Calculations on the (10-1) surface of Mg5CoO6 [C2/m] (ending in Mg5CoO6 over Mg5CoO6) with r2SCAN+U yield an outer atoms move out from slab middle (O) of 0.02 Å, an outer atoms move out from slab middle (Mg) of -0.03 Å and an outer atoms move out from slab middle (Co) of 0.00 Å.

With r2SCAN+rVV10, we obtain for a neutral tellurium vacancy (VTe) in Mo₃BaTe₃ [P6₃/m] (Te-rich limit) a defect formation energy of 3.1 eV.

Calculations on a lead substitutional on bismuth (PbBi) in Aurivillius-phase W₂Bi₂O₉ [Pbcn] with hybrid DFT (HSE06) yield a transition level above valence band (+1/-1) of 1.11 eV and a transition level below conduction band (+1/-1) of 2.46 eV.

With DFT (r2SCAN), we obtain for a (01-12)-oriented surface of Nb₃ZrC₄ [R-3m] (a half-occupied layer of C termination above a half-occupied layer of Nb, a half-occupied layer of C and ZrNb) a surface energy of 2.7 J/m2.